Computed values

crystal & case & functional & remark & result \\
\hline
a free-standing (110) film of 5 cation layers cut from polar orthorhombic (Pmn21) HfO2 & indexed on a 3.4 × 5.1 × 3.8 Å cell, at -1.5% biaxial strain, bare & PBEsol on r2SCAN+rVV10 geometries & not checked against measurements & surface energy (mean of both faces, relative to the equally strained crystal) 1.24 J/m²; total energy referenced to the zero-strain bulk monoclinic phase (space group P21/c) 481.8 meV per cation; bulk energy change from the unstrained monoclinic (P21/c) phase to the parent crystal at the slab's strain 131.7 meV per cation; vacuum-level difference ΔE$_{vac}$ between the two sides (absolute value) 0.00 eV \\
free-standing (001) slab of polar orthorhombic (Pca21) Hf$_{0.5}$Zr$_{0.5}$O$_{2}$ with 4 cation layers & [001] polar axis, Hf and Zr on alternating atomic planes, coverage per 26 Å² of 1 OH⁻ (positive face) and 1 H⁺ (negative face) & one-shot HSE06 on r2SCAN+rVV10 orbitals and geometries & not checked against measurements & surface energy (mean of both faces, relative to the crystal and free H2O at 0 K) 1.20 J/m²; energy with respect to the bulk monoclinic (P21/c) phase and isolated H$_{2}$O at 0 K 559.8 meV per cation; ΔE$_{bulk}$ of the parent phase relative to the m-phase (P21/c) 66.7 meV per cation \\
a free-standing (010) film of 6 cation layers cut from polar orthorhombic (Pca21) ZrO2 & polar axis c, with 2 NH3 taken up on each face per 27 Å² cell & LDA on r2SCAN+rVV10 geometries & not checked against measurements & surface energy (mean of both faces, relative to the crystal and free NH3 at 0 K) 0.28 J/m²; energy with respect to the bulk monoclinic (P21/c) phase and isolated NH$_{3}$ at 0 K 119.7 meV per cation; ΔE$_{bulk}$ of the parent phase relative to the m-phase (P21/c) 40.1 meV per cation; E$_{ads}$ per NH$_{3}$ on the clean slab (negative if exothermic) -1.376 eV \\